Relaxed structures from a DFT study of a Ga vacancy near the interface of Al2O3 on Ga-terminated GaAs(001)

They can include metastable forms and reference structures, such as a clean host or a free molecule. Learned potentials proposed many of the starting structures, and made any amorphous part.

A periodic cell (Al56As48Ga55H2O95, charge -1), relaxed in r2SCAN:
256
Lattice="11.3358 0 0 0 11.3358 0 -0.0466 0.1965 31.2178" pbc="T T T"
O 1.778 4.136 0.224
Ga 8.69 8.704 0.173
Ga 2.611 8.836 0.233
Ga 8.175 2.766 0.305
Ga 5.795 5.552 0.345
Ga 0.154 11.272 0.305
Ga 5.278 0.499 0.498
Ga 2.879 2.933 0.966
As 9.825 4.325 1.403
As 1.271 7.189 1.488
As 7.067 7.306 1.507
As 4.104 10.091 1.717
As 9.898 10.096 1.739
As 1.335 1.377 1.902
As 6.954 1.49 1.905
As 4.361 4.479 1.965
Ga 8.453 5.775 2.934
Ga 11.216 2.995 3.009
Ga 5.604 8.644 3.024
Ga 2.686 5.874 3.059
Ga 11.286 8.571 3.061
Ga 8.442 0.071 3.213
Ga 2.764 0.051 3.297
Ga 5.683 3.005 3.351
As 9.825 1.603 4.521
As 1.303 4.39 4.468
As 9.826 7.171 4.457
As 4.142 7.274 4.48
As 4.169 1.551 4.622
As 7.11 4.48 4.585
As 1.294 9.975 4.591
As 6.978 10.001 4.552
Ga 11.224 0.141 5.938
Ga 5.557 5.846 5.92
Ga 11.23 5.79 5.921
Ga 8.411 8.574 5.936
Ga 5.584 0.119 6
Ga 2.7 2.985 5.96
Ga 8.442 2.994 5.991
Ga 2.747 8.627 5.989
As 4.137 4.417 7.339
As 9.804 10.046 7.339
As 1.289 1.553 7.379
As 6.988 1.576 7.372
As 9.833 4.403 7.397
As 1.302 7.211 7.356
As 6.959 7.224 7.386
As 4.131 10.067 7.4
Ga 2.708 0.149 8.826
Ga 8.39 0.13 8.767
Ga 5.535 2.987 8.78
Ga 11.206 2.963 8.814
Ga 2.71 5.813 8.778
Ga 8.373 5.796 8.807
Ga 5.534 8.647 8.811
Ga 11.231 8.65 8.784
As 9.772 1.537 10.211
As 4.114 1.601 10.22
As 1.282 4.411 10.178
As 6.936 4.386 10.227
As 4.093 7.234 10.214
As 9.791 7.24 10.187
As 1.298 10.051 10.244
As 6.946 10.093 10.179
Ga 5.538 0.166 11.623
Ga 8.323 2.924 11.649
Ga 2.666 3.029 11.627
Ga 5.5 5.823 11.634
Ga 11.208 5.82 11.61
Ga 8.35 8.664 11.577
Ga 11.198 0.146 11.651
Ga 2.698 8.622 11.713
As 1.264 1.616 13.025
As 9.769 4.377 12.974
As 6.921 7.275 12.994
As 9.744 10.042 13.007
As 6.882 1.561 13.129
As 4.027 4.478 13.069
As 1.21 7.211 13.107
As 4.158 10.099 13.05
Ga 8.32 5.789 14.319
Ga 2.616 0.115 14.413
Ga 5.344 3.006 14.481
Ga 11.173 3.03 14.462
Ga 5.609 8.727 14.506
Ga 11.121 8.679 14.518
Ga 8.373 11.422 14.472
Ga 2.612 5.842 14.615
As 6.817 4.499 15.736
As 9.774 1.551 15.84
As 9.678 7.052 15.838
As 1.434 9.897 15.771
As 3.98 1.56 15.945
As 4.187 7.329 15.946
As 1.243 4.321 16.009
As 7.115 9.993 16.04
Ga 0.12 0.136 16.939
Ga 8.044 2.847 16.945
Ga 5.679 0.286 17.126
O 3.623 8.511 17.094
Ga 5.651 5.997 17.312
Ga -0.014 5.968 17.363
Ga 2.318 2.619 17.53
Ga 8.24 8.123 17.488
O 0.756 7.511 17.846
O 6.792 1.69 17.916
O 1.246 1.182 18.144
O 6.59 7.437 18.177
O 11.016 10.48 18.446
O 8.512 3.614 18.529
H 4.943 5.189 18.468
O 4.716 10.674 18.518
Al 3.529 9.186 18.7
Al 0.095 8.777 18.787
O 11.133 4.917 18.924
O 9.518 8.161 18.863
O 2.824 3.606 19.026
O 1.976 9.796 19.25
Al 1.049 11.296 19.527
Al 7.413 2.257 19.56
Al 9.907 3.73 19.691
O 4.215 7.929 19.823
Al 1.26 4.609 20.04
Al 6.084 7.651 19.966
Al 5.278 11.347 20.019
Al 4.376 3.437 20.085
O 6.28 3.639 20.191
O 6.934 0.514 20.274
O 9.084 2.125 20.255
O 1.941 6.37 20.272
O 0.296 3.012 20.354
O 7.676 6.846 20.415
O 4.451 1.683 20.453
Al 9.161 7.72 20.569
O 0.007 8.461 20.608
O 6.294 9.317 20.666
Al 3.652 6.433 20.793
O 10.976 11.24 20.83
Al 7.196 5.176 20.9
O 1.909 0.819 21
O 9.041 4.699 20.956
O 5.45 6.168 20.974
O 3.409 4.518 21.163
O 8.902 9.325 21.296
Al 7.548 10.488 21.34
O 4.269 10.616 21.27
Al 9.825 1.103 21.379
Al 0.66 6.932 21.423
Al 10.589 9.742 21.639
Al 3.509 0.81 21.684
Al 0.98 2.146 21.696
O 0.383 5.143 21.68
O 10.019 7.015 22.077
O 8.644 0.29 22.301
Al 5.193 9.418 22.288
Al 10.03 5.16 22.422
O 10.851 1.793 22.666
O 7.031 5.214 22.676
O 3.57 6.634 22.679
O 2.165 2.813 22.812
Al 3.051 4.443 22.925
Al 5.491 6.201 23.035
O 1.108 7.621 23.016
O 6.128 7.957 23
O 6.57 10.422 22.954
O 6.767 2.097 23.294
O 4.063 0.779 23.372
O 9.14 3.785 23.443
O 10.876 9.695 23.371
O 4.714 4.399 23.458
O 3.751 9.335 23.495
Al 7.358 3.765 23.589
Al 2.724 7.832 23.737
Al 7.742 0.368 23.831
Al 10.731 7.541 23.841
Al 9.965 2.39 24.072
O 10.711 5.762 24.066
Al 7.244 8.864 24.11
Al 5.381 1.587 24.227
O 1.596 0.703 24.277
Al 3.151 10.865 24.422
O 2.19 4.463 24.54
Al 0.478 10.693 24.505
Al 1.652 2.613 24.604
O 8.34 10.192 24.621
O 8.854 7.797 24.691
O 8.846 1.385 24.931
O 5.302 6.318 24.879
O 11.269 3.06 25.019
O 1.858 9.707 25.033
O 6.797 4.159 25.204
Al 5.002 4.495 25.232
O 6.482 0.534 25.263
O 4.619 2.659 25.372
O 2.416 7.175 25.444
Al 10.898 4.767 25.454
Al 9.595 9.365 25.512
O 11.111 8.155 25.576
O 6.158 8.96 25.602
O 10.701 10.777 25.857
O 4.065 11.388 25.892
Al 2.328 5.456 26.011
Al 5.836 7.302 26.211
Al 1.427 8.457 26.21
O 2.094 2.316 26.385
O 9.414 5.102 26.386
Al 5.715 10.521 26.378
Al 7.844 1.164 26.477
Al 8.961 7.09 26.511
Al 3.765 1.733 26.558
O 3.88 4.888 26.605
Al 7.589 4.554 26.728
O 0.706 5.22 26.74
O 7.326 6.485 26.736
O 7.969 2.792 27.107
O 8.931 8.906 27.096
O 4.667 7.237 27.538
Al 10.592 11.099 27.58
O 6.728 11.489 27.653
Al 0.915 2.317 27.763
O 2.143 9.012 27.753
O 4.874 9.845 27.845
O 9.126 0.688 27.853
O 6.134 4.522 27.892
O 0.755 0.571 28.035
O 10.721 3.169 28.021
O 9.938 6.908 28.015
Al 10.41 5.173 28.144
O 4.412 1.685 28.178
Al 4.601 5.543 28.24
Al 3.806 8.53 28.383
Al 9.065 2.669 28.492
O 11.055 9.705 28.533
Al 9.696 8.553 28.771
Al 4.896 11.325 28.764
O 8.711 4.517 28.867
Al 1.484 10.362 28.915
O 1.917 2.864 29.108
O 3.111 5.389 29.079
O 3.084 11.31 29.283
Al 7.739 11.463 29.254
Al 7.024 4.896 29.361
Al 3.196 1.742 29.501
O 0.16 5.388 29.581
O 8.457 9.842 29.723
Al 1.775 4.609 29.763
O 5.755 6.099 29.751
O 8.32 1.854 29.929
O 3.55 8.485 30.065
O 6.044 11.464 30.108
H 10.797 0.958 30.378
O 9.817 7.735 30.485
O 1.224 10.172 30.704
O 3.969 2.004 31.042
O 6.909 4.251 30.985
Ga 10.902 6.27 31.15

A periodic cell (Al56As48Ga55H2O95, charge -1), relaxed in r2SCAN:
256
Lattice="11.3358 0 0 0 11.3358 0 -0.0466 0.1965 31.2178" pbc="T T T"
Ga 8.678 8.685 0.157
Ga 2.59 8.813 0.231
Ga 8.173 2.743 0.27
O 1.723 4.073 0.264
Ga 5.802 5.511 0.318
Ga 0.145 11.248 0.301
Ga 5.283 0.47 0.5
Ga 2.87 2.9 0.989
As 9.824 4.294 1.375
As 1.265 7.153 1.465
As 7.07 7.27 1.482
As 4.109 10.057 1.699
As 9.901 10.061 1.727
As 1.339 1.329 1.907
As 6.971 1.466 1.882
As 4.371 4.452 1.945
Ga 8.465 5.743 2.904
Ga 11.226 2.969 2.977
Ga 2.695 5.851 3.027
Ga 11.3 8.536 3.038
Ga 5.615 8.614 2.994
Ga 8.456 0.046 3.189
Ga 5.702 2.978 3.322
Ga 2.789 11.347 3.287
As 1.325 4.359 4.433
As 9.848 7.131 4.427
As 4.157 7.246 4.445
As 9.848 1.572 4.49
As 6.998 9.969 4.518
As 4.201 1.518 4.595
As 7.136 4.445 4.554
As 1.324 9.926 4.566
Ga 11.262 0.106 5.886
Ga 2.735 2.96 5.916
Ga 5.584 5.823 5.864
Ga 11.261 5.757 5.89
Ga 8.44 8.542 5.889
Ga 5.622 0.092 5.969
Ga 8.475 2.962 5.959
Ga 2.78 8.59 5.971
As 1.333 1.513 7.318
As 7.036 1.542 7.343
As 4.179 4.397 7.282
As 1.336 7.168 7.334
As 6.993 7.186 7.327
As 9.85 10.008 7.279
As 9.873 4.364 7.364
As 4.181 10.032 7.368
Ga 8.463 0.091 8.715
Ga 5.591 2.991 8.717
Ga 2.763 5.771 8.741
Ga 8.399 5.761 8.749
Ga 11.258 8.616 8.741
Ga 2.759 0.128 8.77
Ga 11.262 2.912 8.756
Ga 5.601 8.613 8.765
As 4.179 1.599 10.131
As 1.348 4.336 10.122
As 9.804 7.201 10.131
As 7.052 10.034 10.123
As 9.839 1.497 10.168
As 6.995 4.361 10.196
As 4.161 7.202 10.159
As 1.336 10.033 10.176
Ga 5.676 0.199 11.464
Ga 11.214 5.731 11.484
Ga 11.262 0.112 11.618
Ga 8.402 2.889 11.603
Ga 2.753 2.985 11.596
Ga 5.566 5.814 11.605
Ga 2.753 8.613 11.61
Ga 8.404 8.602 11.596
As 4.276 10.15 12.827
As 9.844 4.326 12.935
As 1.254 7.114 12.907
As 1.341 1.568 13.012
As 4.131 4.422 13.02
As 6.962 7.232 13.033
As 9.841 10 13.008
As 6.983 1.508 13.056
Ga 2.882 0.154 14.302
Ga 8.347 5.65 14.338
Ga 5.537 3.007 14.44
Ga 11.2 8.479 14.392
Ga 5.597 8.822 14.4
Ga 11.282 3.018 14.452
Ga 2.646 5.801 14.452
Ga 8.427 11.363 14.466
As 3.624 7.852 15.535
As 1.698 9.733 15.51
As 9.943 1.446 15.796
As 6.813 4.511 15.794
As 9.759 7.006 15.775
As 4.104 1.596 15.908
As 1.31 4.381 15.995
As 7.109 9.978 16.024
Ga 8.138 2.847 16.876
Ga 0.376 11.395 16.933
Ga 5.741 0.312 17.197
Ga 0.059 6.081 17.392
Ga 8.255 8.006 17.405
Ga 2.433 2.7 17.503
Ga 4.736 7.034 17.5
H 4.41 5.547 17.766
O 0.972 7.589 17.786
O 6.921 1.696 17.896
O 6.596 7.397 17.99
O 1.382 1.2 18.122
O 11.232 10.424 18.405
O 8.65 3.59 18.466
O 4.712 11.024 18.655
O 9.453 7.964 18.787
O 11.215 5.021 18.929
O 4.439 8.18 18.903
Al 0.622 8.853 18.875
O 2.911 3.72 19.001
O 2.065 9.902 19.443
Al 7.503 2.355 19.506
Al 1.062 11.41 19.578
Al 9.964 3.825 19.687
Al 6.057 7.692 19.751
Al 3.754 9.534 19.791
Al 5.235 0.49 20.088
Al 4.374 3.679 20.142
O 6.288 3.717 20.063
Al 1.339 4.69 20.074
O 6.933 0.634 20.323
O 9.096 2.241 20.332
O 0.335 3.09 20.319
O 1.953 6.471 20.308
O 7.55 6.912 20.421
O 5.243 6.165 20.511
Al 9.087 7.703 20.479
O 0.056 8.506 20.572
O 6.181 9.279 20.631
O 4.406 1.968 20.687
Al 7.091 5.247 20.798
O 10.918 11.277 20.772
O 9.002 4.822 20.886
O 1.86 0.908 21.025
Al 3.585 6.593 21.022
O 8.851 9.345 21.148
O 4.221 10.824 21.188
O 3.269 4.565 21.259
O 3.749 8.376 21.263
Al 7.435 10.451 21.291
Al 9.756 1.102 21.385
Al 0.623 6.983 21.429
Al 10.525 9.75 21.557
Al 0.922 2.238 21.708
O 0.348 5.189 21.664
Al 3.413 1.007 21.818
O 10 7.083 22.029
Al 5.032 9.259 22.24
O 8.592 0.236 22.28
Al 9.986 5.214 22.374
O 10.795 1.827 22.644
O 6.815 5.181 22.566
O 2.174 2.77 22.846
O 3.567 6.443 22.927
O 6.494 10.327 22.916
Al 3.04 4.468 23.033
O 1.102 7.622 23.032
O 6.043 7.855 23.065
O 6.706 2.08 23.279
Al 5.437 6.15 23.305
O 10.83 9.681 23.307
O 9.055 3.818 23.359
O 4.02 0.79 23.462
Al 7.269 3.765 23.523
O 4.683 4.296 23.63
O 3.75 9.365 23.653
Al 7.676 0.332 23.796
Al 10.696 7.577 23.814
Al 2.714 7.848 23.757
Al 9.876 2.428 24.037
O 10.655 5.786 24.025
Al 7.147 8.859 24.093
O 1.529 0.69 24.284
Al 5.354 1.603 24.275
Al 0.409 10.673 24.476
Al 3.104 10.854 24.497
Al 1.58 2.575 24.625
O 2.08 4.436 24.579
O 8.273 10.172 24.602
O 8.806 7.786 24.683
O 8.786 1.378 24.882
O 11.196 3.061 24.992
O 5.317 6.246 25.072
O 1.774 9.716 25.074
O 6.438 0.492 25.246
O 6.84 4.169 25.178
Al 5.027 4.422 25.407
Al 10.899 4.784 25.404
O 4.694 2.615 25.531
O 2.371 7.172 25.47
Al 9.517 9.354 25.503
O 11.052 8.144 25.568
O 6.135 8.935 25.643
O 10.627 10.765 25.826
Al 2.282 5.454 26.023
O 4.009 11.368 25.971
Al 1.369 8.445 26.226
O 9.419 5.102 26.347
Al 5.869 7.304 26.33
Al 7.809 1.142 26.444
O 2.059 2.29 26.394
Al 5.673 10.502 26.388
Al 8.986 7.076 26.494
Al 3.727 1.704 26.623
Al 7.626 4.548 26.717
O 3.786 4.843 26.669
O 0.657 5.223 26.746
O 7.361 6.48 26.814
O 7.948 2.768 27.077
O 8.901 8.89 27.099
O 4.633 7.209 27.587
Al 10.559 11.07 27.552
O 6.696 11.48 27.643
O 9.097 0.665 27.827
Al 0.888 2.282 27.779
O 6.088 4.509 27.824
O 2.113 8.985 27.769
O 4.861 9.815 27.873
O 0.723 0.537 28.023
O 10.704 3.146 28.007
O 9.969 6.898 27.995
Al 10.435 5.16 28.097
O 4.381 1.669 28.238
Al 4.548 5.515 28.269
Al 3.773 8.514 28.4
Al 9.046 2.645 28.456
O 11.03 9.683 28.513
O 8.674 4.503 28.787
Al 9.68 8.528 28.758
Al 4.87 11.302 28.78
Al 1.448 10.335 28.91
O 1.88 2.817 29.136
O 3.105 5.332 29.175
Al 7.721 11.444 29.232
Al 6.996 4.866 29.302
O 3.05 11.274 29.296
Al 3.16 1.701 29.543
O 0.142 5.345 29.577
O 5.741 6.06 29.729
O 8.443 9.827 29.715
Al 1.744 4.556 29.805
O 8.312 1.836 29.901
O 3.541 8.447 30.082
O 6.036 11.44 30.107
H 10.794 0.951 30.383
O 9.799 7.71 30.468
O 1.192 10.133 30.699
O 6.908 4.218 30.932
O 3.954 1.965 31.069
Ga 10.88 6.249 31.129

A periodic cell (Al56As48Ga55H2O95, charge -1), relaxed in r2SCAN:
256
Lattice="11.3358 0 0 0 11.3358 0 -0.0466 0.1965 31.2178" pbc="T T T"
Ga 8.673 8.706 0.167
Ga 2.583 8.829 0.23
Ga 8.169 2.755 0.268
O 1.741 4.101 0.261
Ga 5.798 5.52 0.329
Ga 0.141 11.265 0.311
Ga 5.278 0.482 0.49
Ga 2.875 2.915 0.983
As 9.824 4.301 1.379
As 1.27 7.161 1.464
As 7.074 7.277 1.484
As 4.114 10.065 1.692
As 9.908 10.068 1.735
As 1.35 1.341 1.907
As 6.974 1.468 1.874
As 4.378 4.454 1.954
Ga 8.472 5.75 2.913
Ga 11.233 2.977 2.981
Ga 2.701 5.857 3.03
Ga 11.311 8.541 3.044
Ga 5.622 8.623 2.994
Ga 8.463 0.055 3.19
Ga 5.714 2.978 3.326
Ga 2.801 11.355 3.288
As 1.339 4.361 4.433
As 9.865 7.133 4.432
As 4.173 7.247 4.44
As 9.859 1.576 4.49
As 7.013 9.971 4.517
As 4.218 1.518 4.599
As 7.148 4.446 4.558
As 1.343 9.927 4.568
Ga 11.278 0.107 5.884
Ga 2.752 2.961 5.919
Ga 5.598 5.828 5.869
Ga 11.281 5.755 5.896
Ga 8.46 8.549 5.892
Ga 5.646 0.093 5.975
Ga 8.492 2.966 5.965
Ga 2.806 8.587 5.972
As 1.353 1.507 7.314
As 7.062 1.54 7.349
As 4.199 4.396 7.285
As 1.369 7.159 7.335
As 7.017 7.187 7.327
As 9.874 10.011 7.282
As 9.899 4.36 7.368
As 4.214 10.021 7.366
Ga 8.5 0.099 8.729
Ga 5.614 2.99 8.72
Ga 8.428 5.765 8.747
Ga 11.298 8.615 8.731
Ga 2.788 0.115 8.755
Ga 11.283 2.896 8.762
Ga 2.784 5.758 8.759
Ga 5.642 8.617 8.777
As 4.197 1.58 10.115
As 1.371 4.304 10.134
As 9.85 7.205 10.114
As 7.097 10.042 10.14
As 9.884 1.484 10.199
As 7.036 4.35 10.184
As 4.197 7.2 10.159
As 1.371 10.031 10.172
Ga 5.712 0.22 11.463
Ga 11.22 5.704 11.471
Ga 2.753 2.911 11.606
Ga 8.437 2.889 11.622
Ga 5.613 5.804 11.583
Ga 2.79 8.613 11.602
Ga 8.505 8.635 11.596
Ga -0.01 0.097 11.655
As 4.304 10.174 12.827
As 4.187 4.348 12.943
As 1.286 7.078 12.873
As 9.889 4.311 12.959
As 7.065 7.229 12.965
As 1.365 1.53 13.107
As 7.03 1.494 13.065
As 9.92 10.011 13.081
Ga 8.355 5.626 14.328
Ga 2.694 5.682 14.328
Ga 5.739 8.831 14.275
Ga 2.999 0.202 14.401
Ga 5.597 3.017 14.433
Ga 11.269 8.423 14.412
Ga 8.576 0.168 14.539
Ga 11.194 2.933 14.563
As 3.843 7.656 15.294
As 2.074 9.426 15.421
As 6.754 4.617 15.794
As 9.783 6.979 15.82
As 9.966 1.454 16.04
As 4.157 1.677 15.959
As 1.404 4.344 15.956
As 7.146 10.01 15.965
Ga 8.194 2.957 16.779
Ga 5.839 0.388 17.149
Ga 0.152 5.961 17.316
Ga 8.126 8.039 17.285
Ga 4.784 6.942 17.382
Ga 2.413 2.716 17.647
H 4.34 5.51 17.715
Ga 1.709 9.35 17.718
O 6.963 1.776 17.845
O 6.61 7.267 17.979
O 0.714 7.685 17.954
O 1.506 1.332 18.325
O 0.112 10.214 18.34
O 8.693 3.678 18.429
O 4.877 11.107 18.636
O 4.45 8.205 18.721
O 11.264 5.054 18.921
O 9.241 8.06 18.896
Al 10.888 8.652 18.863
O 2.913 3.938 19.002
O 2.403 10.076 19.27
Al 7.561 2.439 19.416
Al 1.098 11.407 19.458
Al 10.021 3.855 19.656
Al 5.942 7.608 19.687
Al 4.088 9.659 19.698
Al 5.24 0.737 20.031
O 6.356 3.748 20.043
Al 1.399 4.736 20.125
Al 4.379 3.989 20.152
O 6.943 0.729 20.296
O 9.115 2.316 20.302
O 4.989 5.998 20.342
O 1.896 6.591 20.293
O 0.348 3.167 20.389
O 7.381 6.863 20.47
O 6.129 9.285 20.498
O 11.197 8.522 20.621
O 4.346 2.154 20.662
Al 8.88 7.693 20.667
O 10.827 11.268 20.652
Al 7.216 5.145 20.809
O 9.042 4.877 20.866
Al 3.487 6.686 21.029
O 1.814 0.819 21.104
O 3.854 8.432 21.142
O 4.332 10.954 21.135
O 8.73 9.364 21.208
Al 7.345 10.519 21.229
Al 9.732 1.133 21.326
O 3.057 4.618 21.299
Al 0.598 7.057 21.419
Al 10.405 9.835 21.599
Al 0.914 2.204 21.707
O 0.3 5.303 21.661
Al 3.416 1.058 21.76
O 9.82 7.097 22.138
O 8.569 0.267 22.24
Al 5.017 9.293 22.226
Al 9.983 5.24 22.399
O 6.759 5.168 22.538
O 10.767 1.797 22.627
O 2.103 2.79 22.885
O 3.523 6.558 22.913
O 6.465 10.343 22.869
O 1.031 7.687 23.03
O 6.032 7.871 23.026
Al 2.931 4.487 23.055
O 6.669 2.099 23.267
O 9.029 3.829 23.33
Al 5.379 6.175 23.297
O 10.77 9.746 23.318
O 3.978 0.827 23.428
Al 7.243 3.774 23.521
O 4.597 4.376 23.609
O 3.711 9.408 23.59
Al 7.656 0.348 23.765
Al 10.624 7.575 23.839
Al 2.637 7.919 23.795
Al 9.851 2.428 24.005
O 10.647 5.788 24.052
Al 7.129 8.866 24.074
O 1.501 0.702 24.331
Al 5.317 1.605 24.257
Al 0.38 10.691 24.482
Al 3.068 10.894 24.456
Al 1.533 2.583 24.641
O 2.007 4.469 24.608
O 8.245 10.186 24.575
O 8.769 7.802 24.7
O 8.754 1.391 24.858
O 11.148 3.06 24.993
O 1.755 9.69 25.019
O 5.296 6.278 25.061
O 6.411 0.502 25.22
O 6.799 4.192 25.165
Al 4.985 4.452 25.382
Al 10.877 4.781 25.426
O 4.652 2.641 25.493
O 2.324 7.19 25.488
Al 9.479 9.38 25.511
O 11.011 8.167 25.574
O 6.105 8.955 25.616
O 10.606 10.777 25.839
O 3.981 11.393 25.935
Al 2.244 5.474 26.054
Al 1.325 8.47 26.232
O 9.387 5.119 26.35
Al 5.846 7.328 26.323
Al 7.784 1.156 26.427
O 2.03 2.319 26.405
Al 5.644 10.522 26.365
Al 8.955 7.093 26.508
Al 3.7 1.728 26.603
Al 7.592 4.565 26.711
O 3.766 4.866 26.657
O 0.62 5.232 26.776
O 7.329 6.498 26.815
O 7.923 2.784 27.058
O 8.868 8.911 27.107
O 4.615 7.233 27.58
Al 10.537 11.09 27.563
O 6.674 11.493 27.62
O 9.071 0.682 27.817
Al 0.865 2.301 27.792
O 6.062 4.521 27.822
O 2.087 9.02 27.756
O 4.829 9.839 27.846
O 0.701 0.556 28.031
O 10.677 3.158 28.011
O 9.939 6.916 28.004
Al 10.405 5.177 28.11
O 4.361 1.686 28.214
Al 4.525 5.537 28.265
Al 9.016 2.661 28.445
Al 3.747 8.538 28.385
O 11.01 9.698 28.515
O 8.646 4.515 28.782
Al 9.656 8.549 28.767
Al 4.848 11.32 28.764
Al 1.43 10.358 28.916
O 1.865 2.839 29.14
O 3.051 5.38 29.128
Al 7.7 11.459 29.221
Al 6.967 4.872 29.303
O 3.034 11.297 29.289
Al 3.15 1.724 29.535
O 0.112 5.355 29.589
O 5.703 6.057 29.735
O 8.428 9.845 29.717
Al 1.723 4.582 29.802
O 8.289 1.85 29.89
O 3.519 8.477 30.065
O 6.018 11.454 30.087
H 10.782 0.968 30.395
O 9.79 7.731 30.473
O 1.182 10.15 30.701
O 6.902 4.232 30.936
O 3.956 1.985 31.054
Ga 10.866 6.268 31.142
